First-principles data

In2Ga2AsPSb2 [#8] was studied in PBEsol, where its mean distance from As to its 4 nearest neighbours equals 2.598 Å and its mean distance from P to its 4 nearest neighbours equals 2.514 Å.

Within r2SCAN, In5AlAs2P4 [#25] is found to have a mean distance from As to its 4 nearest neighbours of 2.596 Å.

GaAlAsP [#8] was studied in r2SCAN, where its mean distance from As to its 4 nearest neighbours equals 2.446 Å and its mean distance from P to its 4 nearest neighbours equals 2.377 Å.

In6Ga4P6SbAs3 [#6] was studied in PBE, where its mean distance from As to its 4 nearest neighbours equals 2.593 Å and its mean distance from Sb to its 4 nearest neighbours equals 2.650 Å.

Within PBEsol, Zn2AsBr [#3] is found to have a mean distance from As to its 4 nearest neighbours of 2.407 Å.

In2Al2As2PSb [#38] was studied in PBEsol, where its mean distance from As to its 4 nearest neighbours equals 2.561 Å.

Within PBEsol, Ga3Al3As5P [#8] is found to have a mean distance from As to its 4 nearest neighbours of 2.451 Å and a mean distance from P to its 4 nearest neighbours of 2.387 Å.

Al5PSb2As2 [Cm] was studied in PBEsol, where its mean distance from As to its 4 nearest neighbours equals 2.479 Å and its mean distance from Sb to its 4 nearest neighbours equals 2.635 Å.

Within PBEsol, Ga5N2As3 [#5] is found to have a mean distance from As to its 4 nearest neighbours of 2.429 Å.